First-principles data

Compound  System  Theory  Remark  Result
SiO2(101) surface (α-cristobalite) bearing 4.9 OH/nm² as single silanols  reaction O-H* + HfCp2Me2 → O-Hf(C5H5)2Me* + CH4 (first ligand exchange), surface cell area 1.63 nm²  transition-state theory on ωB97M-V//r²SCAN+rVV10  r2SCAN+rVV10 missed its lab check on barriers  log10 of the rate constant in s⁻¹ from the adsorbed state at 100 °C 6.4; log10 of the rate constant in s⁻¹ from the adsorbed state at 200 °C 7.5; log10 of the rate constant in s⁻¹ from the adsorbed state at 300 °C 8.3; log10 of the rate constant in s⁻¹ from the adsorbed state at 400 °C 8.8
Si(111) whose top-layer Si atoms each carry one H  etch step (*Si)GeH(OH)2 → *SiH + Ge(OH)2(g) (Ge(OH)2 leaving), surface unit cell of 1.15 nm²  transition-state theory on RPBE//r²SCAN+rVV10  r2SCAN+rVV10 missed its lab check on barriers  log10 of the rate constant for crossing the barrier (in s⁻¹) at 25 °C -13.2; log10 of the rate constant for crossing the barrier (in s⁻¹) at 250 °C -2.0; log10 of the rate constant for crossing the barrier (in s⁻¹) at 600 °C 4.0
Si0.5Ge0.5(001)-(2×1) with H background coverage around the reaction site  reaction SiH2Cl2(g) → SiH2Cl* + Cl* (dissociative adsorption) at the two atoms of one dimer (bare Si and bare Si), surface cell area 2.46 nm²  transition-state theory on rev-vdW-DF2//r²SCAN+rVV10  r2SCAN+rVV10 missed its lab check on barriers; one random arrangement of the alloy  log10 of the rate constant in s⁻¹ from the adsorbed state at 800 °C 11.0; log10 of the rate constant in s⁻¹ from the adsorbed state at 1000 °C 11.1